Computed values

DFT (r2SCAN) gives CaThP$_2$ in R$\bar{3}$m a calculated E$_{gap}$ of 0.71 eV. DFT (r2SCAN) predicts that Ca$_4$Nd$_2$Sn$_2$CO (100) in P4/mmm has an E$_{surf}$ of 0.96 J/m².